Simulation summary

With PET-OMAD-S (machine-learned potential), we obtain for LiCdC12 [P6/mmm] (remark: without LO-TO splitting) a maximum zone-center phonon frequency (no LO-TO splitting) of 1479 cm⁻¹.
In experiments on S (orthorhombic (rhombic), Fddd), the highest zone-centre phonon is 477 cm⁻¹ (100 K, Raman-active Ag internal mode, Raman scattering). With PBE, we obtain for S [P3121] (remark: without LO-TO splitting) a maximum zone-center phonon frequency (no LO-TO splitting) of 487 cm⁻¹.
Calculations on 4H-Ag [P63/mmc] with PBE (remark: without LO-TO splitting) yield a maximum zone-center phonon frequency (no LO-TO splitting) of 161 cm⁻¹.
With LDA, we obtain for ordered Hf0.5Ti0.5B [P21/m] (remark: without LO-TO splitting) a maximum zone-center phonon frequency (no LO-TO splitting) of 740 cm⁻¹.
Calculations on MgZnSnO4 [Imma] with rigid-ion Morse (force field) (remark: without LO-TO splitting) yield a maximum zone-center phonon frequency (no LO-TO splitting) of 837 cm⁻¹.
Calculations on ordered Sc0.5In0.5N [R-3m] (pressure: 4 GPa) with PBE (remark: without LO-TO splitting) yield a maximum zone-center phonon frequency (no LO-TO splitting) of 579 cm⁻¹.
Calculations on ordered Cd0.5Zn0.5Al2O4 [F-43m] with PBEsol (remark: without LO-TO splitting) yield a maximum zone-center phonon frequency (no LO-TO splitting) of 815 cm⁻¹.
Calculations on RbTl2Bi [Fm-3m] (constrained to the KTl2Bi lattice) with SevenNet-0 (machine-learned potential) (remark: without LO-TO splitting) yield a maximum zone-center phonon frequency (no LO-TO splitting) of 81 cm⁻¹.
With LDA, we obtain for CuBiCl4 [C2/m] (remark: without LO-TO splitting) a maximum zone-center phonon frequency (no LO-TO splitting) of 242 cm⁻¹.
Calculations on ordered ZnS0.5Se0.5 [P-4m2] (ε_[100] = -1.5%, uniaxial) with PBEsol (remark: without LO-TO splitting) yield a maximum zone-center phonon frequency (no LO-TO splitting) of 290 cm⁻¹.
Calculations on RbNiP3O9 [R3] with MACE-MPA-0 (machine-learned potential) (remark: without LO-TO splitting) yield a maximum zone-center phonon frequency (no LO-TO splitting) of 1173 cm⁻¹.
With PBE, we obtain for ordered Ba0.5Ca0.5TiO3 [Amm2] ((001) plane strained biaxially by -1%) (remark: without LO-TO splitting) a maximum zone-center phonon frequency (no LO-TO splitting) of 752 cm⁻¹.